[r2SCAN] WSi2 [I4/mmm], lithium replacing silicon: Bader charge of Li = 0.82 e, magnetic moment of Li = 0.0 μB, relaxation volume = 0.3 Å³, shortest Li-Si distance = 2.47 Å, shortest Li-W distance = 2.67 Å
[LDA] monoclinic (P21/c) ZrO2 with In on 6.25% of the cation sites and Ta on 6.25% of the cation sites, stress-free, one quasi-random Zr28In2Ta2O64 cell: mean static permittivity (at fixed strain) = 19.8, lowest principal static permittivity (at fixed strain) = 16.1, middle principal static permittivity (at fixed strain) = 20.8, highest principal static permittivity (at fixed strain) = 22.6